KLiTa2O6 (R32), at 2 GPa by DFT (PBEsol) -> a-axis lattice constant 5.458 Å, lattice parameter c 13.70 Å, crystal density 7.104 g cm⁻³, average nearest-neighbor distance 2.059 Å, shortest Ta–neighbor distance in the first coordination shell 1.965 Å, distance from tantalum to the furthest atom in its first coordination sphere 1.995 Å
YSc₂N₃ (P3̄m1, no. 164) by DFT (PBE) -> a-axis lattice constant 3.287 Å, lattice parameter c 8.047 Å, crystal density 4.870 g cm⁻³, average nearest-neighbor distance 2.309 Å